DFT results

With GGA-PBEsol, we obtain for the band of the rock of CH3 bonded to Si (mixed with the antisymmetric Si-C stretch of CH3 bonded to Si; the 3rd highest in wavenumber of 3 such; one mode per cell) at the reacting site after the step O-H* + SiMe3Cl → O-SiMe2Cl* + CH4 on amorphous SiO2 with 4.1 OH per nm² (1.5 nm² cell) (remark: not checked against measurements; one small patch, and a learned potential made the glass; the product may have lower forms) an infrared intensity I⊥ (per cell, field perpendicular to the surface plane) of 2.8 km/mol. With GGA-PBEsol, we obtain for the band of the symmetric C-H stretch of CH3 bonded to N (3 modes per cell) at the reacting site after the step Si-H* + Hf(NEtMe)4 → Si-Hf(NEtMe)3* + HNEtMe on Si(100)-(2×1), with one H on each dimer atom (1.2 nm² cell) (remark: not checked against measurements; the product may have lower forms; rough, from few k-points) an absolute IR intensity A per cell (E ∥ surface, both directions summed) of 210 km/mol. With GGA-PBEsol, we obtain for the band of the O-H stretch of OH bonded to Hf (one mode per cell) at the reacting site before the step O-H* + SiMe2(NMe2)2 → O-SiMe2(NMe2)* + HNMe2 on HfO2(-111) (monoclinic, hydroxylated, terminal OH 2.3/nm², bridging OH 2.3/nm²) (in-plane cell area of 1.3 nm²) (remark: not checked against measurements) an infrared intensity I⊥ (per cell, field perpendicular to the surface plane) of 10 km/mol. With rev-vdW-DF2, we obtain for the band of the skeletal bend at C bonded to three C and Hf (mixed with the C-C stretch of CH3 bonded to C; skeletal bend at CH bonded to two C and Hf; the higher in wavenumber of 2 such; 4 modes per cell) at the reacting site after the step N-H* + Hf(MeCp)2Me(OMe) → N-Hf(MeCp)2(OMe)* + CH4 on β-Si3N4(0001) with 6.0 NH2/nm² and 6.0 NH/nm² (in-plane cell area of 1.5 nm²) (remark: not checked against measurements; the product may have lower forms; less sure, as it couples to atoms that were held) an infrared intensity I⊥ (per cell, field perpendicular to the surface plane) of 1.9 km/mol.